First-principles data

amorphous SiO2 with 4.1 Si-CH3 per nm², etch step (*O)2Si(CH3)2 + HF(g) + NH3(g) → (*O)2SiF(CH3) + CH4(g) + NH3(g) (HF replacing CH3, with NH3 as the proton's relay), at the Si that starts bonded to O at 1.64, O at 1.65, C at 1.84 and C at 1.85 Å, whose 1.84 Å bond breaks, 1.45 nm² cell by r2SCAN+rVV10 (remark: not checked against measurements; a better way to the gas may need less; may include the release of crowding strain; one patch of a glass that a learned potential made; one site of one small amorphous model) => energy change on desorption of both gaseous product molecules 0.43 eV
monoclinic HfO₂(1̄11), hydroxylated (2.3 nm⁻² terminal OH, 2.3 nm⁻² bridging OH, 2.3 nm⁻² H₂O), etch step *Hf + *OH + HF(g) + H2O(g) → *Hf-F + H2O(g) + H2O(g) (HF turning OH into H2O, with H2O as the proton's relay), periodic surface cell, 1.31 nm² in area by r2SCAN+rVV10 (remark: not checked against measurements; a better way to the gas may need less) => energy required to desorb both product molecules into the gas phase 1.96 eV
chlorinated α-Al2O3(0001), with 5.1 terminal Cl and 5.1 bridging OH per nm², etch step *AlCl + *OH + HF(g) + HF(g) → *AlCl-F + HF(g) + H2O(g) (HF turning OH into H2O, with a second HF as the proton's relay), 1.37 nm² cell by RPBE//r2SCAN+rVV10 (remark: not checked against measurements; includes a rearrangement after desorption; the product is barely a minimum) => energy change on desorption of both gaseous product molecules -1.58 eV